DFT results

CoNi$_{4}$ (C2/m), (100)-oriented surface, 10.6 Å film; r²SCAN-L; WF: 4.77 eV
CaRuSn (P4/nmm), (100) surface, 13.5 Å film; BLYP; WF: 3.28 eV
Pd$_{2}$Se$_{3}$ (R-3c), (0001)-oriented surface, 5.5 Å film; DFT-r2SCAN; WF: 5.69 eV
TaMnGe (P-62m), (10-10)-oriented surface, 16.7 Å film; HSE12s (remark: doubtful); WF: 4.28 eV
Nb4B2SnGe (P-6m2), (11-20) surface, 8.2 Å film; DFT-r2SCAN; WF: 3.95 eV
KAgInCl$_{6}$ (C2), (100)-oriented surface, 10.4 Å film; DFT-HSE06; WF: 6.78 eV
Ti$_{2}$Mo$_{3}$Si$_{4}$ (P2$_{1}$/c), (010)-oriented surface, 13.2 Å film; DFT-r2SCAN; WF: 4.02 eV
Y$_{6}$Zn$_{5}$Al (Cmmm), (010)-oriented surface, 7.5 Å film; DFT-r2SCAN; WF: 3.64 eV